Q: What does harmonic transition-state theory on r²SCAN+rVV10//rev-vdW-DF2 give for CH3NCH2* + O* → CH3NCH* + OH* on Ru(0001) (remark: the same calculation in rev-vdW-DF2 missed its lab check on barriers)?
A: The log10 of the forward rate constant in s⁻¹ (200 °C, per site at unit coverages) is 0.5, the log10 of the forward rate constant in s⁻¹ (300 °C, per site at unit coverages) is 2.8, the log10 of the forward rate constant in s⁻¹ (400 °C, per site at unit coverages) is 4.4 and the log10 of the backward rate constant in s⁻¹ (300 °C, per site at unit coverages) is 3.8.

Task: estimate the PBE0-D3(BJ)//ωB97X-D3(BJ) result for the gas-phase dissociative ionization e⁻ + WO2(OEt)2 → WO(OEt)2⁺ + O + 2 e⁻ (remark: not checked against measurements).
Answer: thermochemical threshold energy at 0 K 13.87 eV

Q: What does rev-vdW-DF2 give for MoO3* dissociation to MoO2* + O* at the (111) surface of molybdenum?
A: The Mo-O distance in the transition state (breaking bond) is 3.49 Å, the magnitude of the transition state's imaginary frequency (rigid slab) is 73 cm-1, the net Bader charge on the adsorbate in the transition state is -2.33 e and the zero-point correction to the forward barrier is -0.03 eV.

Q: What does r²SCAN molecular dynamics give for one impact of a neutral 8 eV He atom on uncovered W(100) substrate (incident along the normal, on a line that passes 1.18 Å from W at the top and 1.79 Å from W at the top, slab at 0 K) (remark: not checked against measurements; one trajectory, not a mean)?
A: The kinetic energy of the reflected He is 7.37 eV, the share of its energy that the reflected He keeps is 92.2 %, the exit angle of the reflected He (from the normal) is 17 degrees and the scattering angle of the reflected He (from its incident direction) is 163 degrees.

Task: estimate the HSE06 hybrid DFT result for the H-Al pair (H_i–Al_Si) in beta-silicon nitride (space group P6_3/m, no. 176) (charge -1, spin 1/2, about Cs symmetry, nucleus: N with 3 Si at 1.74 Å, 2.51 Å from the atom with the most spin) (remark: this charge is never the stable one).
Answer: principal ¹⁴N hyperfine value (smallest in size) 2.16 MHz, principal ¹⁴N hyperfine value (middle in size) 2.18 MHz, principal ¹⁴N hyperfine value (largest in size) 8.91 MHz and core-polarization part of the isotropic ¹⁴N hyperfine coupling -2.01 MHz

Task: estimate the r²SCAN+rVV10 result for a free-standing (001) film of 2 cation layers cut from tetragonal (P42/nmc) HfO2 (indexed on a 3.6 × 3.6 × 5.2 Å cell, with 2 H2O taken up on each face per 25 Å² cell) (remark: not checked against measurements; the film left that phase as it relaxed, and what it became depends on the search).
Answer: mean bond length of OH bound to 2 cations (at the surface) 2.19 Å and mean Bader charge of OH bound to 2 cations (at the surface) -0.68 e

Q: What does TASK give for C at an interstitial site near the interface between (11-20)-oriented 4H-SiC and its SiO2 overlayer (in amorphous SiO2, 4.7 Å from interface 1, coordinated by 2 O and 1 Si in charge state +2 and by 1 O and 2 Si in charge state -2) (remark: one site in one model; a metastable level in HSE06; includes a wider rearrangement of the stack; the defect moves or rebonds away from this site; not converged with the cell's size; the same calculation in HSE06 missed its lab check)?
A: The transition level above valence band of 4H-SiC (+2/+1) is 1.75 eV and the transition level above valence band of 4H-SiC (+1/0) is 0.31 eV.

Task: estimate the RPBE result for the Σ19 (331)[1-10] symmetric tilt grain boundary in L12 Al3Sc (remark: not checked against measurements).
Answer: grain boundary energy 0.924 J/m²

Q: What does r²SCAN+rVV10 give for ethylenediamine adsorbed on hydroxylated α-Al2O3(0001), with 15.3 bridging OH per nm² (adsorbed as the whole molecule, 0.73 per square nanometre) (remark: not checked against measurements)?
A: The adsorption energy (negative if bound) is -0.89 eV.

Task: estimate the r²SCAN+rVV10 result for a coherently strained W film on bare TaC(100) (3-layer film).
Answer: work function 4.28 eV, shortest distance from the first layer to substrate C 2.07 Å, Bader charge per atom of the first layer 0.17 e, magnitude of the top layer's Hirshfeld spin moment per atom 0.79 μB and top layer's d-band centre relative to the Fermi level 0.03 eV

Q: What does LDA on r²SCAN+rVV10 geometries give for an isolated TiO2(100) slab of 8 cation layers cleaved from bulk anatase (I41/amd) (2×1 supercell, 4 HF adsorbed on each surface per 72 Å² cell) (remark: not checked against measurements; these methods wrongly put other TiO2 phases below rutile)?
A: The energy relative to the bulk rutile (P42/mnm) phase and free HF at 0 K is -176.3 meV per cation and the energy of the crystal that it was cut from relative to the bulk rutile (P42/mnm) phase is -35.8 meV per cation.

Task: estimate the r²SCAN+rVV10 result for W 3-atom cluster on dimerized Ge(100)-(2×1) carrying a single H on every dimer atom (lowest energy found, reactions with the surface allowed) (remark: may include a change of the surface itself; it reacts with the surface, and a lower structure may well be missing).
Answer: shortest W-W distance within the cluster 2.45 Å, shortest distance to a surface H atom 1.70 Å, net Bader charge on the cluster 2.58 e, net Hirshfeld spin moment on the cluster 0.0 μB and adhesion energy against the free cluster frozen in this shape (positive if bound) 10.77 eV

Task: estimate the r²SCAN with HSE06 band edges result for interstitial Mg in zeta-niobium pentoxide (under the most favourable growth conditions for the dopant, Δμ_Mg = -3.52 eV relative to the elemental phase) (remark: a lower state may be missing; not checked against measurements).
Answer: formation energy with Fermi level at valence band top (charge +2) -5.86 eV, formation energy with Fermi level at valence band top (charge +1) -2.12 eV and formation energy with Fermi level in mid gap -1.80 eV

Task: estimate the LAK on r²SCAN geometries result for an O atom (bonded to 1 In, 1 Ga and 1 Zn; 3.23 Å from the defect) at interstitial H (charge -1; as a hydroxyl; nearest metals Zn at 2.4 Å, In at 2.7 Å, Ga at 2.7 Å, Zn at 2.7 Å and In at 2.8 Å) in amorphous In-Ga-Zn oxide (In:Ga:Zn = 1:3:2) (remark: such values missed their lab check; a learned potential made the glass; metals trap two of the electrons, and in HSE06 such forms are almost never as stable as charge +1; includes a lasting rearrangement of the glass).
Answer: quadrupole coupling C_Q of ¹⁷O 3.75 MHz

Task: estimate the HSE06 hybrid DFT result for the vacancy-O pair (V_Ga–O_N) in GaN (gallium nitride) (charge -1, spin 1/2, about C1 symmetry, nucleus: N with 4 Ga at 1.95 to 1.96 Å, 2.98 Å from the atom with the most spin).
Answer: isotropic ¹⁴N hyperfine coupling a 4.29 MHz, axial ¹⁴N hyperfine coupling b (A∥ = a + 2b) 2.11 MHz, quadrupole coupling eQVzz/h of ¹⁴N 0.08 MHz, net spin on the atom (in its Voronoi cell) 0.036 electrons, net s spin on the atom (in its PAW sphere) 0.002 electrons and net p spin on the atom (in its PAW sphere) 0.027 electrons

Task: estimate the HSE06 hybrid DFT result for the H-Ag pair (H_i–Ag_Si) in Si (silicon) (net magnetization 1 μB (q = -1), 0 μB (q = -2)) (remark: one charge would lose its carrier to a band; this level is far from its measurements; such values missed their lab check).
Answer: emission width at 0 K (hole capture at charge -2) 0.11 eV